According to DFT (r2SCAN), ScMgGe in P63/mmc has an energy of formation of -0.52 eV/atom. According to SevenNet-l3i5 (machine-learned potential), Ti2MnIr in P4/mmm has an energy of formation of -0.67 eV/atom. At the DFT-PBE level, Sn2GeSiTe8 in Pmmm shows an energy of formation of 0.19 eV/atom. According to PBE+U, MnGeVO4 in I212121 has an energy of formation of -2.13 eV/atom. According to optB88-vdW, palladium diantimonide in C2/c has an energy of formation of -0.14 eV/atom. According to PBE+U, EuOs2Ga10 in Cmcm has an energy of formation of -0.22 eV/atom. At the DFT-PBEsol level, TaNbN2 in Imm2 shows an energy of formation of -1.58 eV/atom. According to MACE-MPA-0 (machine-learned potential), Sc2YLuO6 in Pm has an energy of formation of -3.68 eV/atom. According to DFT-PBE, LiAgTa2O6 in R3 (remark: doubtful: it includes the strain energy of another functional's geometry) has an energy of formation of -2.39 eV/atom. According to rVV10, an atomically thin sheet of ZrSeTe (remark: doubtful: it includes the strain energy of another functional's geometry) has an energy of formation of -0.95 eV/atom. At the RPBE level, Li2TaNbO6 in R3 (remark: doubtful: it includes the strain energy of another functional's geometry) shows an energy of formation of -2.47 eV/atom. According to DFT-PBE, Ga2Sb2SeSTe4 in Imm2 (remark: doubtful: it includes the strain energy of another functional's geometry) has an energy of formation of -0.08 eV/atom. At the DFT-PBE level, Ni4AgCuSn2 in P4/mmm shows an energy of formation of -0.09 eV/atom. According to optB88-vdW, ZrAg in R-3m (remark: doubtful: it includes the strain energy of another functional's geometry) has an energy of formation of 0.07 eV/atom. According to DFT-PBE, CsCrP2Te7 in C2 has an energy of formation of -0.14 eV/atom. At the PET-OMat-S (machine-learned potential) level, In3B5N8 in Pmm2 (remark: doubtful: it includes the strain energy of another functional's geometry) shows an energy of formation of -0.16 eV/atom. At the DFT (r2SCAN) level, Mg5S3Te2 in I-4m2 (remark: doubtful: it includes the strain energy of another functional's geometry) shows an energy of formation of -1.37 eV/atom. At the PW91 level, ScTaPb2 in Amm2 (remark: doubtful: it includes the strain energy of another functional's geometry) shows an energy of formation of 0.20 eV/atom. According to PET-OMat-S (machine-learned potential), titanium digermanide in Immm has an energy of formation of -0.28 eV/atom. At the SCAN level, NbMoSe2Te2 in P-6m2 (remark: doubtful: it includes the strain energy of another functional's geometry) shows an energy of formation of -0.50 eV/atom. According to r²SCAN+rVV10, an atomically thin sheet of GST-124 (remark: doubtful: it includes the strain energy of another functional's geometry) has an energy of formation of -0.05 eV/atom. At the DFT-PBEsol level, Hf2TiNiSi4 in Pm (remark: doubtful: it includes the strain energy of another functional's geometry) shows an energy of formation of -0.64 eV/atom. According to DFT-PBEsol, Rh4CoAl3 in P3m1 has an energy of formation of -0.46 eV/atom. According to DFT-PBEsol, MgCd3O4 in P-43m (remark: doubtful: it includes the strain energy of another functional's geometry) has an energy of formation of -1.42 eV/atom.